DFT results

Ir(111), with a quarter layer of O in fcc hollows (2×2), surface Ir atom (bonded to O and 9 Ir, and to Sn of the adsorbate; 1.2 Å below the adsorbate-free surface's top heavy atom; one of 3 alike) beside reacted SnCl4 (split into ClSn (on Ir) and 3 × Cl (on Ir)), coverage 0.98 per nm²
functional: r2SCAN ΔSCF on r2SCAN+rVV10 geometries
remark: its lab check passed, but had no case like this; other products may be lower
Ir 4f7/2 binding energy (referenced to the Fermi level, calibrated to one measured line): 60.61 eV
E$_{B}$(Ir 4f7/2) − E$_{B}$(substrate Ir 4f7/2): -0.20 eV
initial-state part of BE(Ir 4f7/2) − BE(substrate Ir 4f7/2): -0.30 eV
final-state (screening) contribution to the Ir 4f7/2 binding energy shift from the substrate line: 0.10 eV